Computed values

Task: estimate the DFT-PBEsol result for TaMnGe4 [C2/m].
Answer: shortest distance from Mn to its first shell of neighbours 2.594 Å and longest distance from Mn to its first shell of neighbours 2.836 Å